Calculated properties

the aqueous oxidation of the Si-Si bond of SiH(SiH3)F-SiH3 (a cluster model of silicon) by H2O2 with HCl, 3 further explicit waters, etchant at 1 mol/L, its parts already together, multistep oxidation / ωB97M-V/SMD//B3LYP-D4 (remark: this method missed its lab check) / Gibbs free energy of association of the separated reactants into the reactant complex at 25 °C: 8.3 kJ mol⁻¹ / free energy of the adduct intermediate relative to the isolated reactants at 25 °C: 64.9 kJ mol⁻¹ / Gibbs energy of the second transition state relative to the separated reactants (2 Si-O bonds form, Si-Si breaks, O-O breaks and H transfer, 25 °C): 97.1 kJ/mol / Gibbs free energy of the product complex relative to the separated reactants at 25 °C: -513.8 kJ mol⁻¹
aqueous etching reaction in which HF acts with H₃PO₄ to split the Si–N bond of Si(OH)₂F-NHSiH₃ (a model cluster for Si3N4), associative mechanism, 3 additional explicit waters, preformed etchant complex at 1 mol/L / PBE0-D3(BJ)/SMD//B3LYP-D4 (remark: this method missed its lab check) / Gibbs free energy of association of the separated reactants into the reactant complex at 25 °C: 6.8 kJ mol⁻¹ / first transition-state free energy referenced to the reactants at infinite separation (silicon–oxygen bond formation, 25 °C): 47.1 kJ mol⁻¹ / Gibbs free energy of the first intermediate (adduct) relative to the separated reactants at 25 °C: 3.3 kJ mol⁻¹ / Gibbs free energy of TS2 (Si–F bond formation with H transfer) relative to the separated reactants at 25 °C: 48.9 kJ mol⁻¹ / G_rel of intermediate 2 (adduct, 25 °C, reference: reactants at infinite separation): -7.2 kJ mol⁻¹ / Gibbs energy ΔG of the Si–O bond-breaking transition state TS3 at 25 °C referenced to infinitely separated reactants: 15.3 kJ mol⁻¹
the aqueous cleavage of the Al-N bond of Al(OH)F(H2O)-NHAl(OH)2(H2O) (a cluster model of AlN) by HF, 3 further explicit waters, etchant at 1 mol/L, a path on which the metal first binds the new group / r²SCAN-D4/SMD//B3LYP-D4 (remark: this method missed its lab check; includes the metal's uptake of water; the metal may hold too few waters; forms with a further bridge, which can be much lower, were left out) / Gibbs free energy of association of the separated reactants into the reactant complex at 25 °C: -38.3 kJ mol⁻¹ / first transition-state free energy referenced to the reactants at infinite separation (aluminum–fluorine bond formation, 25 °C): -0.5 kJ mol⁻¹ / relative Gibbs energy ΔG of the intermediate (bond uncleaved, incoming non-water group bound to the metal, 25 °C, separated reactants as zero): -59.2 kJ mol⁻¹ / G_rel(TS2) at 25 °C (Al–N bond rupture, isolated reactants = 0): -9.0 kJ mol⁻¹ / Gibbs free energy of the product complex relative to the separated reactants at 25 °C: -99.3 kJ mol⁻¹
Sc-O bond breaking by HF(aq) in Sc₂O₃ modeled as a ScCl₂(H₂O)-OSc(OH)₂(H₂O) cluster, 3 additional explicit H₂O, etchant at 1 mol L⁻¹, path starting with binding of the new group at the metal center / ωB97M-V/C-PCM//B3LYP-D4 (remark: this method missed its lab check; includes the metal's uptake of water; the metal may hold too few waters; forms with a further bridge, which can be much lower, were left out) / Gibbs free energy of association of the separated reactants into the reactant complex at 25 °C: -128.8 kJ mol⁻¹ / first transition-state free energy referenced to the reactants at infinite separation (scandium–fluorine bond formation, 25 °C): -110.6 kJ mol⁻¹ / relative Gibbs energy ΔG of the intermediate (bond uncleaved, incoming non-water group bound to the metal, 25 °C, separated reactants as zero): -196.3 kJ mol⁻¹ / G_rel(TS2) at 25 °C (Sc–O bond rupture, isolated reactants = 0): -132.0 kJ mol⁻¹ / Gibbs free energy of the product complex relative to the separated reactants at 25 °C: -151.4 kJ mol⁻¹
aqueous cleavage of the Ge-Ge bond of Ge(GeH₃)₃-GeH₃ (a cluster model of germanium) by HF with H₃O⁺, dissociative (D) path, 3 added explicit waters, 1 M preassembled etchant / ωB97M-V/C-PCM//B3LYP-D4 (remark: this method missed its lab check) / Gibbs free energy of association of the separated reactants into the reactant complex at 25 °C: 62.3 kJ mol⁻¹ / Gibbs energy of the first transition state relative to the separated reactants (Ge-Ge breaks and 2 H transfers, 25 °C): 206.0 kJ/mol / relative Gibbs free energy of the intermediate at 25 °C (bond broken and not replaced, separated reactants = 0): 165.1 kJ mol⁻¹ / ΔG(TS2) vs. separated reactants (Ge–F formation, 2 H transfers, 25 °C): 157.4 kJ mol⁻¹ / Gibbs free energy of the product complex relative to the separated reactants at 25 °C: 56.4 kJ mol⁻¹
the aqueous cleavage of the Si-H bond of Si-H at a corner of a ten-atom cage cut from silicon and capped with H, as on a (111) face (a cluster model of silicon) by HF2⁻ with NH4⁺, 3 further explicit waters, etchant at 1 mol/L, its parts already together, direct path with no adduct / r²SCAN-D4/SMD//B3LYP-D4 (remark: this method missed its lab check) / Gibbs free energy of association of the separated reactants into the reactant complex at 25 °C: 30.4 kJ mol⁻¹ / Gibbs energy of the activated complex minus that of the isolated reactants at 25 °C (Si–F formation and Si–H rupture with transfer of hydrogen): 108.0 kJ mol⁻¹ / Gibbs free energy of the product complex relative to the separated reactants at 25 °C: -6.1 kJ mol⁻¹
Si-O bond breaking by H₃PO₄(aq) in SiO₂ modeled as a Si(OH)₃-OSiH₃ cluster, 2 additional explicit water molecules, 1 M etchant, associative mechanism / r²SCAN-D4/SMD//B3LYP-D4 (remark: this method missed its lab check) / Gibbs free energy of association of the separated reactants into the reactant complex at 25 °C: 11.5 kJ mol⁻¹ / Gibbs free energy of the first intermediate (adduct) relative to the separated reactants at 25 °C: 30.3 kJ mol⁻¹ / relative Gibbs energy of TS2 (hydrogen transfer, 25 °C, separated reactants as zero): 57.1 kJ mol⁻¹ / Gibbs energy ΔG of the Si–O bond-breaking transition state TS3 at 25 °C referenced to infinitely separated reactants: 60.5 kJ mol⁻¹ / Gibbs free energy of the product complex relative to the separated reactants at 25 °C: 15.4 kJ mol⁻¹
Si-N bond scission by aqueous H₃PO₄ in SiF₃-NHSiH₃ (a model cluster for Si3N4), no added explicit water, 1 mol L⁻¹ etchant, associative reaction path / DLPNO-CCSD(T)/CBS//B3LYP-D4 plus ωB97M-V/SMD solvation (remark: this method missed its lab check) / Gibbs free energy of association of the separated reactants into the reactant complex at 25 °C: 24.1 kJ mol⁻¹ / Gibbs free energy of the first intermediate (adduct) relative to the separated reactants at 25 °C: 23.7 kJ mol⁻¹ / relative Gibbs energy of TS2 (hydrogen transfer, 25 °C, separated reactants as zero): 38.2 kJ mol⁻¹ / G_rel of intermediate 2 (adduct, 25 °C, reference: reactants at infinite separation): -9.1 kJ mol⁻¹ / ΔG(TS3, Si–N cleavage + H transfer) vs. separated reactants at 25 °C: 23.6 kJ mol⁻¹ / Gibbs free energy of the product complex relative to the separated reactants at 25 °C: -22.7 kJ mol⁻¹
Si–O bond scission by H₂PO₄⁻(aq) in the As-doped oxide cluster model Si(OH)₃-OAs(OH)₂, 3 additional explicit water molecules, 1 M etchant, associative mechanism / r²SCAN-D4/SMD//B3LYP-D4 (remark: this method missed its lab check) / Gibbs free energy of association of the separated reactants into the reactant complex at 25 °C: -4.2 kJ mol⁻¹ / first transition-state free energy referenced to the reactants at infinite separation (silicon–oxygen bond formation, 25 °C): 38.7 kJ mol⁻¹ / free energy of the adduct intermediate relative to the isolated reactants at 25 °C: 25.9 kJ mol⁻¹ / ΔG‡ of the second TS (Si–O scission with H transfer, 25 °C) measured from the separated reactants: 43.7 kJ mol⁻¹ / Gibbs free energy of the product complex relative to the separated reactants at 25 °C: -9.0 kJ mol⁻¹
F⁻-induced Si–Si bond scission in the silicon model cluster SiF₃–SiH₂OH in water, 3 additional explicit water molecules, 1 M etchant, associative mechanism / ωB97M-V/SMD//B3LYP-D4 (remark: this method missed its lab check) / Gibbs free energy of association of the separated reactants into the reactant complex at 25 °C: 3.5 kJ mol⁻¹ / first transition-state free energy referenced to the reactants at infinite separation (silicon–fluorine bond formation, 25 °C): 6.1 kJ mol⁻¹ / Gibbs free energy of the first intermediate (adduct) relative to the separated reactants at 25 °C: -32.1 kJ mol⁻¹ / Gibbs energy of the second transition state relative to the separated reactants (Si-O forms, Si-Si breaks and H transfer, 25 °C): 47.7 kJ/mol / free energy of intermediate 2, with the bond cleaved and a new group on the centre, relative to the isolated reactants at 25 °C: 19.2 kJ mol⁻¹ / free energy of the third transition state (4 hydrogen transfers) relative to the isolated reactants at 25 °C: 32.5 kJ mol⁻¹
OH⁻(aq) cleaving the Ge-Ge bond of Ge(OH)-Ge at a corner of a ten-atom germanium cluster capped with H modelling a (111) surface, with 3 extra water molecules treated explicitly, 1 mol L⁻¹ etchant, direct pathway involving no adduct / PBE0-D3(BJ)/SMD//B3LYP-D4 (remark: this method missed its lab check) / Gibbs free energy of association of the separated reactants into the reactant complex at 25 °C: 8.6 kJ mol⁻¹ / relative Gibbs energy ΔG of the intermediate (bond cleaved, incoming group bound to the central atom, 25 °C, separated reactants as zero): 61.2 kJ mol⁻¹ / relative Gibbs energy of TS2 (hydrogen transfer, 25 °C, separated reactants as zero): 92.5 kJ mol⁻¹ / Gibbs free energy of the product complex relative to the separated reactants at 25 °C: 42.1 kJ mol⁻¹
the aqueous cleavage of the Ge-Si bond of GeH2(OH)-SiH3 (a cluster model of SiGe) by F⁻ with NH4⁺, 3 further explicit waters, etchant at 1 mol/L, its parts already together, associative path / ωB97M-V/SMD//B3LYP-D4 (remark: this method missed its lab check) / Gibbs free energy of association of the separated reactants into the reactant complex at 25 °C: 25.9 kJ mol⁻¹ / Gibbs free energy of the first intermediate (adduct) relative to the separated reactants at 25 °C: 31.2 kJ mol⁻¹ / free energy of intermediate 2, with the bond cleaved and a new group on the centre, relative to the isolated reactants at 25 °C: 130.7 kJ mol⁻¹ / ΔG‡ for H transfer via TS3 measured from the separated reactants at 25 °C: 135.0 kJ mol⁻¹ / Gibbs free energy of the product complex relative to the separated reactants at 25 °C: 20.0 kJ mol⁻¹
Si–Cl hydrolysis of SiCl₂(OH)-Cl (aqueous, HF-assisted), 3 additional explicit water molecules, 1 M etchant, associative mechanism / LC-ωPBE-D3(BJ)/SMD//B3LYP-D4 (remark: this method missed its lab check) / Gibbs free energy of association of the separated reactants into the reactant complex at 25 °C: 14.3 kJ mol⁻¹
the aqueous cleavage of the Si-H bond of Si(OH)3-H by water (helped by H3PO4), 3 further explicit waters, etchant at 1 mol/L, associative path / r²SCAN-D4/SMD//B3LYP-D4 (remark: this method missed its lab check) / Gibbs free energy of association of the separated reactants into the reactant complex at 25 °C: 11.3 kJ mol⁻¹ / free energy of the adduct intermediate relative to the isolated reactants at 25 °C: 56.9 kJ mol⁻¹ / ΔG‡ of TS2 measured from the separated reactants at 25 °C (Si–H scission and 4 H transfers): 79.9 kJ mol⁻¹ / Gibbs free energy of the product complex relative to the separated reactants at 25 °C: -61.8 kJ mol⁻¹
aqueous oxidation of the SiH₂-Si back bond at an edge site of an H-capped Si10 cluster modelling silicon (100), by H₂O₂ with NH₃, stepwise oxidation by 1 molar preassociated etchant with 3 added explicit waters / r²SCAN-D4/SMD//B3LYP-D4 (remark: this method missed its lab check) / Gibbs free energy of association of the separated reactants into the reactant complex at 25 °C: 26.8 kJ mol⁻¹ / first transition-state free energy referenced to the reactants at infinite separation (silicon–oxygen bond formation, 25 °C): 53.9 kJ mol⁻¹ / free energy of the adduct intermediate relative to the isolated reactants at 25 °C: 41.4 kJ mol⁻¹ / ΔG‡ of TS2 for Si–O formation with Si–Si cleavage, O–O cleavage and H transfer at 25 °C, measured from the separated reactants: 44.5 kJ mol⁻¹ / Gibbs free energy of the product complex relative to the separated reactants at 25 °C: -431.1 kJ mol⁻¹
the aqueous cleavage of the Si-C bond of Si(OH)2-CH2 in the ring Si(OH)2CH2(SiH2CH2) (a cluster model of SiC or SiCO) by HF2⁻, 3 further explicit waters, etchant at 1 mol/L, associative path / ωB97M-V/C-PCM//B3LYP-D4 (remark: this method missed its lab check) / Gibbs free energy of association of the separated reactants into the reactant complex at 25 °C: 15.0 kJ mol⁻¹ / first transition-state free energy referenced to the reactants at infinite separation (silicon–fluorine bond formation, 25 °C): 61.9 kJ mol⁻¹ / free energy of the adduct intermediate relative to the isolated reactants at 25 °C: 47.7 kJ mol⁻¹ / G(TS2) − ΣG(isolated reactants) for Si–C breaking with 2 H transfers at 25 °C: 76.4 kJ mol⁻¹ / Gibbs free energy of the product complex relative to the separated reactants at 25 °C: -157.6 kJ mol⁻¹
H₂F₃⁻-mediated Si–N bond breaking in the Si(NHSiH₃)₂(NH₂)-NH₂ cluster model of silicon nitride in water, 3 additional explicit water molecules, 1 M etchant, associative mechanism / PBE0-D3(BJ)/SMD//B3LYP-D4 (remark: this method missed its lab check) / Gibbs free energy of association of the separated reactants into the reactant complex at 25 °C: -5.0 kJ mol⁻¹ / first transition-state free energy referenced to the reactants at infinite separation (silicon–fluorine bond formation, 25 °C): 17.1 kJ mol⁻¹ / free energy of the adduct intermediate relative to the isolated reactants at 25 °C: -38.0 kJ mol⁻¹ / G_rel(TS2) at 25 °C (Si–N bond rupture, isolated reactants = 0): -14.4 kJ mol⁻¹ / Gibbs free energy of the product complex relative to the separated reactants at 25 °C: -81.3 kJ mol⁻¹
aqueous cleavage of the Ga-O bond of Ga(OH)2(H2O)-OZn(OH)(H2O)2 (a cluster model of an oxide of In, Ga, Zn or Sn, such as IGZO or ITO) by H2O2 (keeping its O-O bond), 3 additional explicit H₂O, etchant at 1 mol L⁻¹, path starting with binding of the new group at the metal center / ωB97M-V/C-PCM//B3LYP-D4 (remark: this method missed its lab check; includes the metal's uptake of water; the metal may hold too few waters; forms with a further bridge, which can be much lower, were left out) / Gibbs free energy of association of the separated reactants into the reactant complex at 25 °C: -21.1 kJ mol⁻¹ / activation free energy ΔG‡ from the isolated reactants to TS1 at 25 °C (H transfer with formation of the Ga-O bond): -6.7 kJ mol⁻¹ / relative Gibbs energy ΔG of the intermediate (bond uncleaved, incoming non-water group bound to the metal, 25 °C, separated reactants as zero): -7.2 kJ mol⁻¹ / G_rel(TS2) at 25 °C (Ga–O bond rupture, isolated reactants = 0): 21.6 kJ mol⁻¹
Sn-O bond breaking by H₃PO₄(aq) in SnO₂ modeled as a Sn(OH)₃-OSn(OH)₃ cluster, 4 additional explicit H₂O, etchant at 1 mol L⁻¹, path starting with binding of the new group at the metal center / PBE0-D3(BJ)/SMD//B3LYP-D4 (remark: this method missed its lab check; includes the metal's uptake of water; the metal may hold too few waters; forms with a further bridge, which can be much lower, were left out) / Gibbs free energy of association of the separated reactants into the reactant complex at 25 °C: -93.9 kJ mol⁻¹ / first transition-state free energy referenced to the reactants at infinite separation (tin–oxygen bond formation, 25 °C): -68.5 kJ mol⁻¹ / relative Gibbs energy ΔG of the intermediate (bond uncleaved, incoming non-water group bound to the metal, 25 °C, separated reactants as zero): -107.0 kJ mol⁻¹ / Gibbs free energy of the product complex relative to the separated reactants at 25 °C: -83.7 kJ mol⁻¹
aqueous scission of the germanium–oxygen bond in GeCl₂(OH)-OGeH₃ (a molecular model for GeO₂) by HF in the presence of H₃O⁺, associative mechanism, 3 additional explicit waters, preformed etchant complex at 1 mol/L / ωB97M-V/SMD//B3LYP-D4 (remark: this method missed its lab check) / Gibbs free energy of association of the separated reactants into the reactant complex at 25 °C: 23.6 kJ mol⁻¹
the aqueous cleavage of the Si-Si bond of SiF-Si at a corner of a ten-atom cage cut from silicon and capped with H, as on a (111) face (a cluster model of silicon) by OH⁻ with N(CH3)4⁺, 3 further explicit waters, etchant at 1 mol/L, its parts already together, associative path / LC-ωPBE-D3(BJ)/SMD//B3LYP-D4 (remark: this method missed its lab check) / Gibbs free energy of association of the separated reactants into the reactant complex at 25 °C: 24.1 kJ mol⁻¹ / first transition-state free energy referenced to the reactants at infinite separation (silicon–oxygen bond formation, 25 °C): 45.8 kJ mol⁻¹ / free energy of the adduct intermediate relative to the isolated reactants at 25 °C: -14.9 kJ mol⁻¹ / relative Gibbs free energy of transition state 2 at 25 °C (Si–Si bond cleavage and H transfer, separated reactants taken as zero): 23.2 kJ mol⁻¹ / Gibbs free energy of the product complex relative to the separated reactants at 25 °C: -81.0 kJ mol⁻¹
acid hydrolysis of the Si–O bond in SiF₃-OAl(OH)₂(H₂O) (aluminum silicate cluster model) with H₃O⁺ in aqueous solution, 3 additional explicit water molecules, 1 M etchant, associative mechanism / ωB97M-V/SMD//B3LYP-D4 (remark: this method missed its lab check; includes the metal's uptake of water; the metal may hold too few waters; forms with a further bridge, which can be much lower, were left out) / Gibbs free energy of association of the separated reactants into the reactant complex at 25 °C: -27.7 kJ mol⁻¹ / activation free energy ΔG‡ from the isolated reactants to TS1 at 25 °C (H transfer with formation of the Si-O bond): -7.5 kJ mol⁻¹ / Gibbs free energy of the first intermediate (adduct) relative to the separated reactants at 25 °C: -23.8 kJ mol⁻¹ / ΔG(separated reactants → TS2) at 25 °C with 2 H transfers in TS2: 8.7 kJ mol⁻¹ / G_rel of intermediate 2 (adduct, 25 °C, reference: reactants at infinite separation): -13.1 kJ mol⁻¹ / ΔG(TS3, Si–O cleavage + H transfer) vs. separated reactants at 25 °C: 14.0 kJ mol⁻¹
the aqueous cleavage of the Hf-N bond of Hf(OH)3-NHHf(OH)3 (a cluster model of the oxidised surface of a nitride of Hf) by water, 3 further explicit waters, in pure water, hydrolysis / ωB97M-V/SMD//B3LYP-D4 (remark: this method missed its lab check; includes the metal's uptake of water; the metal may hold too few waters; forms with a further bridge, which can be much lower, were left out) / Gibbs free energy of association of the separated reactants into the reactant complex at 25 °C: -180.9 kJ mol⁻¹ / transition-state Gibbs energy with respect to the separated reactants (Hf–N scission, 25 °C): -112.3 kJ mol⁻¹ / Gibbs free energy of the product complex relative to the separated reactants at 25 °C: -206.9 kJ mol⁻¹
Ge-Si bond breaking by HF(aq) in SiGe modeled as a Ge(SiH₃)(OH)₂-SiH₃ cluster, 6 additional explicit water molecules, 1 M etchant, associative mechanism / LC-ωPBE-D3(BJ)/SMD//B3LYP-D4 (remark: this method missed its lab check) / Gibbs free energy of association of the separated reactants into the reactant complex at 25 °C: 19.4 kJ mol⁻¹ / first transition-state free energy referenced to the reactants at infinite separation (germanium–fluorine bond formation, 25 °C): 53.9 kJ mol⁻¹ / Gibbs free energy of the first intermediate (adduct) relative to the separated reactants at 25 °C: 45.6 kJ mol⁻¹ / G_rel(TS2) at 25 °C (Ge–Si bond rupture, isolated reactants = 0): 160.4 kJ mol⁻¹ / free energy of intermediate 2, with the bond cleaved and a new group on the centre, relative to the isolated reactants at 25 °C: 154.4 kJ mol⁻¹ / free energy of the third transition state (2 hydrogen transfers) relative to the isolated reactants at 25 °C: 156.7 kJ mol⁻¹